When O₆PuS in P2₁/c, no. 14 is calculated with r2SCAN, the magnitude of the spin contribution to the plutonium magnetic moment in the presence of SOC is 1.49 Bohr magnetons and the total spin magnetic moment with spin-orbit coupling is 1.86 μB per formula unit.
We ran r2SCAN on Bi₂Ca₈Rh in C2/m, no. 12 and found that its magnitude of the spin contribution to the rhodium magnetic moment in the presence of SOC is 0.17 Bohr magnetons and its total spin magnetic moment with spin-orbit coupling is 1.56 μB per formula unit.
We ran r2SCAN on FePt2 in Immm and found that its magnitude of the spin contribution to the iron magnetic moment in the presence of SOC is 3.36 Bohr magnetons, its magnitude of the spin contribution to the platinum magnetic moment in the presence of SOC is 0.31 Bohr magnetons and its total spin magnetic moment with spin-orbit coupling is 3.83 μB per formula unit.
We ran r2SCAN+rVV10 on AuBr₈Na₆ in I4/mmm, no. 139 and found that its magnitude of the spin contribution to the gold magnetic moment in the presence of SOC is 0.40 Bohr magnetons.
When Fe₅O₂₄P₆W in P1, no. 1 is calculated with r2SCAN+U, the magnitude of the spin contribution to the tungsten magnetic moment in the presence of SOC is 0.42 Bohr magnetons and the total spin magnetic moment with spin-orbit coupling is 12.04 μB per formula unit.
We ran r2SCAN on U2NpHfN4 in P2/m and found that its magnitude of the spin contribution to the neptunium magnetic moment in the presence of SOC is 2.55 Bohr magnetons.
When CrIrMn₂ in P4/mmm, no. 123 is calculated with r2SCAN, the magnitude of the spin contribution to the chromium magnetic moment in the presence of SOC is 3.15 Bohr magnetons, the magnitude of the spin contribution to the manganese magnetic moment in the presence of SOC is 3.68 Bohr magnetons, the magnitude of the spin contribution to the iridium magnetic moment in the presence of SOC is 0.48 Bohr magnetons and the total spin magnetic moment with spin-orbit coupling is 4.53 μB per formula unit.
We ran r2SCAN on Na₄Pu₃S₈Sc in R-3m, no. 166 and found that its magnitude of the spin contribution to the plutonium magnetic moment in the presence of SOC is 4.54 Bohr magnetons and its total spin magnetic moment with spin-orbit coupling is 14.55 μB per formula unit.
We ran r2SCAN+rVV10 on Cs₃LaPu₂Te₆ in C2/m, no. 12 and found that its magnitude of the spin contribution to the plutonium magnetic moment in the presence of SOC is 4.80 Bohr magnetons.
When Na2PuO2Cl4 in C2/m is calculated with r2SCAN, the magnitude of the spin contribution to the plutonium magnetic moment in the presence of SOC is 1.50 Bohr magnetons and the total spin magnetic moment with spin-orbit coupling is 1.89 μB per formula unit.
We ran r2SCAN+rVV10 on ClNpS in Pmmn, no. 59 and found that its magnitude of the spin contribution to the neptunium magnetic moment in the presence of SOC is 3.55 Bohr magnetons.
We ran r2SCAN+rVV10 on Co₃Fr₂S₄ in Ibam, no. 72 and found that its magnitude of the spin contribution to the cobalt magnetic moment in the presence of SOC is 2.19 Bohr magnetons.
When HgI₆NpSn in P312, no. 149 is calculated with r2SCAN+rVV10, the magnitude of the spin contribution to the neptunium magnetic moment in the presence of SOC is 3.09 Bohr magnetons.
When MnNbO₆Ta in P2₁2₁2, no. 18 is calculated with r2SCAN+U, the magnitude of the spin contribution to the manganese magnetic moment in the presence of SOC is 4.22 Bohr magnetons.
We ran r2SCAN on IrNiS₄V in Imma, no. 74 and found that its magnitude of the spin contribution to the nickel magnetic moment in the presence of SOC is 0.97 Bohr magnetons, its magnitude of the spin contribution to the vanadium magnetic moment in the presence of SOC is 1.57 Bohr magnetons and its total spin magnetic moment with spin-orbit coupling is 0.36 μB per formula unit.
We ran r2SCAN on Ba₂Ni₂S₅U in C2/m, no. 12 and found that its magnitude of the spin contribution to the nickel magnetic moment in the presence of SOC is 0.75 Bohr magnetons and its magnitude of the spin contribution to the uranium magnetic moment in the presence of SOC is 1.68 Bohr magnetons.
When PuRb₂Se₄Y in P2/m, no. 10 is calculated with r2SCAN+rVV10, the magnitude of the spin contribution to the plutonium magnetic moment in the presence of SOC is 4.64 Bohr magnetons and the total spin magnetic moment with spin-orbit coupling is 4.85 μB per formula unit.
When NaPdSnO4 in Imma is calculated with r2SCAN, the magnitude of the spin contribution to the palladium magnetic moment in the presence of SOC is 0.52 Bohr magnetons.
We ran r2SCAN+rVV10 on LaCeSbBr2 in P3m1 and found that its magnitude of the spin contribution to the cerium magnetic moment in the presence of SOC is 1.07 Bohr magnetons and its total spin magnetic moment with spin-orbit coupling is 1.12 μB per formula unit.
When YAcPuO6 in P-31c is calculated with r2SCAN+U, the magnitude of the spin contribution to the plutonium magnetic moment in the presence of SOC is 1.97 Bohr magnetons and the total spin magnetic moment with spin-orbit coupling is 1.92 μB per formula unit.
We ran r2SCAN on Fe₉NbTa₂ in R-3m, no. 166 and found that its magnitude of the spin contribution to the tantalum magnetic moment in the presence of SOC is 0.51 Bohr magnetons, its magnitude of the spin contribution to the niobium magnetic moment in the presence of SOC is 0.76 Bohr magnetons and its total spin magnetic moment with spin-orbit coupling is 17.74 μB per formula unit.
We ran r2SCAN+rVV10 on AuNiTe₂ in R-3m, no. 166 and found that its magnitude of the spin contribution to the nickel magnetic moment in the presence of SOC is 0.72 Bohr magnetons.
We ran r2SCAN+rVV10 on BaLaBi in I4/mmm and found that its magnitude of the spin contribution to the lanthanum magnetic moment in the presence of SOC is 0.42 Bohr magnetons and its total spin magnetic moment with spin-orbit coupling is 0.82 μB per formula unit.
We ran r2SCAN on GdO₄Sb in P2₁/c, no. 14 and found that its magnitude of the spin contribution to the gadolinium magnetic moment in the presence of SOC is 6.82 Bohr magnetons.
We ran r2SCAN on Ac₂O₈OsTl in P-1, no. 2 and found that its magnitude of the spin contribution to the osmium magnetic moment in the presence of SOC is 0.34 Bohr magnetons.
We ran r2SCAN+U on Sr2NpTiO6 in C2/m and found that its magnitude of the spin contribution to the neptunium magnetic moment in the presence of SOC is 2.43 Bohr magnetons.
When CrCuRbSTe₂ in P2₁/m, no. 11 is calculated with r2SCAN+rVV10, the magnitude of the spin contribution to the chromium magnetic moment in the presence of SOC is 2.79 Bohr magnetons and the total spin magnetic moment with spin-orbit coupling is 2.74 μB per formula unit.
When Cl₁₀Cs₃Np₂O in I4/mmm, no. 139 is calculated with r2SCAN+rVV10, the magnitude of the spin contribution to the neptunium magnetic moment in the presence of SOC is 2.00 Bohr magnetons.
We ran r2SCAN on spinel Cr₂HgS₄ and found that its magnitude of the spin contribution to the chromium magnetic moment in the presence of SOC is 2.80 Bohr magnetons and its total spin magnetic moment with spin-orbit coupling is 6.00 μB per formula unit.
When F₆MgOs in R-3, no. 148 is calculated with r2SCAN, the magnitude of the spin contribution to the osmium magnetic moment in the presence of SOC is 0.96 Bohr magnetons and the total spin magnetic moment with spin-orbit coupling is 1.88 μB per formula unit.
We ran r2SCAN+rVV10 on Tl2U2ZrSe6 in C2/m and found that its magnitude of the spin contribution to the uranium magnetic moment in the presence of SOC is 2.36 Bohr magnetons, its magnitude of the spin contribution to the zirconium magnetic moment in the presence of SOC is 0.25 Bohr magnetons and its total spin magnetic moment with spin-orbit coupling is 5.77 μB per formula unit.
When TiMoBi in Cmcm is calculated with r2SCAN+rVV10, the magnitude of the spin contribution to the titanium magnetic moment in the presence of SOC is 0.18 Bohr magnetons and the total spin magnetic moment with spin-orbit coupling is 0.23 μB per formula unit.